First-principles data

[r2SCAN meta-GGA] zinc blende ZnS (No. 216), Al-Al pair (Al_{Zn}–Al_{Zn}), net charge 0 e (remark: such values missed their lab check, which had only other elements): Zn 2p ΔBE (initial state, defective minus perfect crystal, 4-atom average at 4.3 Å from the defect center) = 0.08 eV